Computed values

| Crystal | Case | Functional | Remark | Hf 4f7/2 binding energy (referenced to the vacuum level of the adsorbate-free surface, calibrated to one measured line) [eV] |
|---|---|---|---|---|
| hydroxylated monoclinic HfO2(-111), with 2.3 terminal OH and 2.3 bridging OH per nm² | surface Hf atom (bonded to 6 O, and to N of the adsorbate; 1.8 Å below the adsorbate-free surface's top heavy atom) beside intact adsorbed HNMe2, coverage 0.76 per nm² | r2SCAN ΔSCF on r2SCAN+rVV10 geometries | its lab check passed, but had no case like this; its calibration, in a metal, may not carry over; less sure for a transition metal in a compound | 21.45 |